{"formula": "C2H3CuN4S", "sg": "P21/c", "xc": "HSE06", "theoretical energy band gap of an isolated layer [eV]": 3.85}
{"formula": "CaPaBr6", "sg": "C2/m", "xc": "HSE06", "theoretical energy band gap of an isolated layer [eV]": 3.27}
{"formula": "TlReO2F4", "sg": "P-421m", "xc": "r2SCAN+rVV10", "theoretical energy band gap of an isolated layer [eV]": 3.02, "theoretical minimum vertical band gap of the free-standing layer [eV]": 3.16, "theoretical single-layer band gap including spin-orbit interaction [eV]": 2.94}
{"formula": "uranyl hydroxide", "sg": "Cmce", "xc": "HSE06", "theoretical energy band gap of an isolated layer [eV]": 4.19}
{"formula": "Nb2PdSe4S2", "sg": "C2/m", "xc": "r2SCAN+rVV10", "theoretical energy band gap of an isolated layer [eV]": 0.00}
{"formula": "Ni3PtSe8", "sg": "R-3m", "xc": "HSE06", "theoretical energy band gap of an isolated layer [eV]": 0.66}
{"formula": "HfSn2F8", "sg": "C2/m", "xc": "HSE06", "theoretical energy band gap of an isolated layer [eV]": 5.88}
{"formula": "C4H4O4Pb", "sg": "P21/c", "xc": "HSE06", "theoretical energy band gap of an isolated layer [eV]": 4.69}